compound; symmetry; system; method; remark; result
4H-SiC; P63mc; Os on Si's site, on the quasi-cubic site of Si, net spin 1 μB at charge +1 and 0 μB at charge 0, in a metastable form at charge 0; HISS; this method missed its lab check; "donor level (+/0) above Ev 1.33 eV; donor level (+/0) below Ec 2.35 eV"
zinc-blende Ge0.5Si0.5; F-43m, no. 216; point defect Sr_Si; r2SCAN with HSE06 band edges; not converged with the cell's size; "donor level (+/0) above Ev 0.27 eV; donor level (+/0) below Ec 0.82 eV; acceptor level (0/-) above Ev 0.66 eV; acceptor level (0/-) below Ec 0.43 eV"
monoclinic hafnium oxide; -; point defect B_i, lowest-energy structure taken separately for each charge; r2SCAN; not checked against measurements; "transition level (3+/+) above Ev 3.07 eV; shift per unit pressure of the (+3/+1) defect level measured from the valence band edge, ET − EV -2 meV/GPa; pressure coefficient of EC − ε(+3/+1) 8 meV/GPa"
alpha-AlF3; R-3c; Si on Al's site; r2SCAN with HSE06 band edges; "the host's gap may be too narrow; this method missed its lab check"; "transition level (+/-) above Ev 8.80 eV; transition level (+/-) below Ec 1.72 eV"
Al on S's site in free-standing monolayer 2H-WS2; -; -; r2SCAN+rVV10+SOC; "its spin or shape changed in this method; such values missed their lab check"; "double acceptor level (-/2-) above Ev 2.25 eV; double acceptor level (-/2-) below Ec -0.54 eV; absolute (-1/-2) transition level (vacuum level = 0) -3.47 eV"
O_ad on free-standing ML BiOCl; -; -; rev-vdW-DF2; "the same atoms are lower as another defect; a charge between them is left out, and may be lower; such values missed their lab check"; "transition level (2+/0) above Ev 0.47 eV; transition level (2+/0) below Ec 2.28 eV; absolute (+2/0) transition level (vacuum level = 0) -7.19 eV"
diamond cubic Si; Fd-3m; B on Si's site next to a vacancy of Si, net spin 0 μB at charge +1 and 1 μB at charge 0; r2SCAN; this method missed its lab check; "donor level (+/0) above Ev 0.08 eV; donor level (+/0) below Ec 0.69 eV"
orthorhombic lead zirconate; -; point defect Ag_Pb, 4h Wyckoff site, 8 O neighbours, mean distance 2.73 Å; HSE06; "less sure for a partly filled d or f shell; a charge may not be stable; the host's gap is unsure"; "transition level (-/3-) above Ev 3.70 eV; transition level (-/3-) below Ec 0.19 eV"